{"formula": "PdTl2F5", "sg": "P4/mmm", "case": "neutral Pd interstitial, 32-atom cell, from the pure elements", "xc": "vdW-DF", "formation energy E_f [eV]": 0.75}
{"formula": "Cu2NiLa", "sg": "#2", "case": "(001)-oriented surface, 12.0 Å thick film", "xc": "HSE12s", "electronic density of states near the Fermi level (within about 0.2 eV) [states/eV per atom]": 0.537}
{"formula": "NiCuTe", "sg": "F-43m", "case": "(110) surface, 4.1 Å film", "xc": "PBEsol+DMFT", "maximum dynamically screened moment of a d shell in the paramagnetic state [μB]": 0.283, "largest instantaneous d-shell magnetic moment [μB]": 0.955, "quasiparticle mass enhancement": 1.709}
{"formula": "NiSe5SF2", "sg": "P1", "xc": "rev-vdW-DF2", "remark": "doubtful", "theoretical energy gap [eV]": 0.46}
{"formula": "AgCsS3", "sg": "#15", "xc": "DFT-LDA", "remark": "doubtful: it includes the strain energy of another functional's geometry", "formation energy per atom [eV per atom]": -0.50}
{"formula": "Zr2Hf", "sg": "#63", "case": "(001)-oriented surface, 10.1 Å thick film", "xc": "PET-OMAD-S (machine-learned potential)", "surface energy σ [J/m^2]": 1.65}
{"formula": "NaFeO6I", "sg": "P312", "xc": "HISS", "theoretical energy gap [eV]": 3.87}
{"formula": "CdI2-type VBr2", "xc": "HSE06+D3", "remark": "not the ground state", "max. atomic spin moment ms [μB]": 2.696}